Simulation summary

r²SCAN+rVV10 run on HfCl4 adsorbed on hydroxylated bixbyite In2O3(111), with 3.4 bridging OH per nm², coverage 0.56 per nm², intact (remark: at best metastable, as a reacted form is lower in r2SCAN+rVV10; a bond of the surface opens) finished: shortest adsorbate–surface Cl–In distance = 2.68 angstrom, shortest adsorbate–surface Hf–O distance = 2.02 angstrom, smallest H-acceptor separation among surface-donated O-H···Cl hydrogen bonds = 2.47 angstrom, largest change in Hf-Cl bond length on adsorption = 0.254 angstrom